cubic Sr3LaP3 (Pm-3m) by r2SCAN -> magnetic moment per atom 0.04 μ_B/atom
tetragonal Li5Hg2As3Se12 (I-4) by r2SCAN -> QTAIM atomic charge q(Se) -0.60 e